{"formula": "one gallium atom on an unsupported 1T-HfSe2 monolayer with two selenium vacancies, one on each side, at the closest possible distance", "xc": "RPBE on r2SCAN+rVV10 geometries", "remark": "the same calculation in r2SCAN+rVV10 missed its lab check; may not be converged; the empty opening is metastable", "saddle-point energy for passing through, measured from the free-atom limit [eV]": -1.47, "transition-state energy of through-layer migration, adatom on the pristine layer as reference [eV]": 0.32}